Task: estimate the HISS result for an O vacancy with 2 N in place of 2 O beside it near the interface of amorphous HfO2 on monolayer WS2 (1.1 Å into the amorphous HfO2 from interface 1) (remark: one site in one model; shallow levels aren't counted; involves a charge at which two N have bonded as N2 or its anion; the defect moves or rebonds away from this site; includes a wider rearrangement of the stack).
Answer: lowest-energy charge state when the Fermi level lies at the monolayer WS2 valence-band edge 6 e and thermodynamically stable charge state q at E_F = E_c of monolayer WS2 0.00 e